Q: What does r²SCAN give for the (01-11) surface of NiCuSb2 in P-3m1 (no spin)?
A: The vacuum work function is 4.55 eV.

Task: estimate the LDA result for the (21-31) surface of Zr$_2$W$_3$Re intermetallic in R-3m.
Answer: vacuum work function 4.07 eV

Task: estimate the r²SCAN result for the (111) surface of FeGa3 in P42/mnm (no spin).
Answer: vacuum work function 4.32 eV

Task: estimate the r²SCAN result for the (0001) surface of Pt$_8$Zn intermetallic in P-3m1.
Answer: vacuum work function 5.60 eV

Task: estimate the r²SCAN result for the (001) surface of KYPt$_2$ intermetallic in P4/mmm.
Answer: vacuum work function 1.37 eV

Task: estimate the GGA-PBEsol result for the (0001) surface of Ti2PbB2 in P-6m2.
Answer: vacuum work function 4.62 eV

Task: estimate the r²SCAN result for the (0001) surface of MgHfTi$_2$ intermetallic in P-3m1.
Answer: vacuum work function 4.32 eV

Q: What does r2SCAN+rVV10 give for the (130) surface of strontium bismuth oxide Sr$_3$Bi$_2$O in Cmcm?
A: The vacuum work function is 3.80 eV.